First-principles data

With rev-vdW-DF2, we obtain for orthorhombic GeS (Pnma) (+2.4% biaxial strain in the (100) plane) a maximum first-shell Ge–neighbour separation r_max of 2.488 Å and a strain along the (100) plane normal of -1.110 %.

With DFT (PBEsol), we obtain for monoclinic CoNi3GeSi3 (#6) (at 3 GPa) a maximum first-shell Ge–neighbour separation r_max of 2.641 Å and a relative volume variation of -1.560 %.